Simulation summary

Compound; Space group; Case; Method; Result
Ca3AlN (calcium aluminum nitride); Pm-3m, No. 221; -; DFT (PBEsol); "lowest Γ-point phonon frequency excluding acoustic modes (imaginary reported as negative) 151.0 cm^-1; total EPC strength λ 0.290; electron mean free path (EMFP) at 300 K 5.477 nm"
MgFeO2; P4/mmm; -; BLYP; magnetization M 1.00 Bohr magnetons per atom
ZnGa4P4S; R3m, No. 160; +1.5% (11-20) biaxial strain; optB88-vdW; calculated minimum direct band gap 1.435 eV
TaPtAl intermetallic; F-43m, No. 216; -; DD-r2SCANH; calculated minimum direct band gap 1.012 eV